DFT results

## clean InAs(001)-β2(2×4), reaction Zn(CH3)2(g) → ZnCH3* + CH3* (dissociative adsorption; ZnCH3 goes to the As atom and CH3 to the In atom) at a threefold atom at the trench's edge and the dimer atom that it bears (bare In and bare As), 2.96 nm² cell
r2SCAN+rVV10 results
Zn–As distance for the bond formed in the reaction, in the product: 2.33 angstrom
C–In distance for the bond formed in the reaction, in the product: 2.17 angstrom

## GaAs(110) surface, no adsorbates or surface termination groups, reaction ZnEt2 → ZnEt* + Et* (dissociative adsorption), lateral cell area of 1.35 nm²
r2SCAN+rVV10 results
Zn–As distance for the bond formed in the reaction, in the product: 2.35 angstrom
C–Ga distance for the bond formed in the reaction, in the product: 1.99 angstrom